Calculated properties

Crystal & System & Method & Remark & Calculated doping-induced band gap change between the host-like band edges [eV] \\
\hline
bulk SnO2 (P42/mnm) in which Hf substitutes for 6.25 mol% of the Sn (dopant density 1.7×10²¹ cm⁻³) & regularly spaced neutral dopants, constrained to the pristine r2SCAN cell, no SO coupling & HSE06 on r2SCAN geometries & this method missed its lab check & 0.234 \\
F-doped β-Ga2O3 (C2/m, 5.56% of O sites substituted, 3.2×10²¹ cm⁻³) & r2SCAN cell dimensions of the dopant-free crystal, periodic neutral dopants, site 3-fold coordinated by Ga (1 of these tetrahedral), local point group m, spin-orbit effects excluded & r²SCAN & the same calculation in HSE06 missed its lab check; another form is close in energy, and other methods may prefer it & -0.161 \\
SiGe (F-43m) with Bi on 3.12% of the Si sites (7.3×10²⁰ cm⁻³) & ordered alloy, periodic array of neutral dopants, at the undoped r2SCAN lattice, no spin-orbit coupling & HSE06 on r2SCAN geometries & this method missed its lab check & -0.074 \\
InAs (F-43m) with S on 6.25% of the As sites (1.1×10²¹ cm⁻³) & periodic array of neutral dopants, at the undoped r2SCAN+rVV10 lattice, no spin-orbit coupling & r²SCAN & the same calculation in HSE06 missed its lab check & -0.048 \\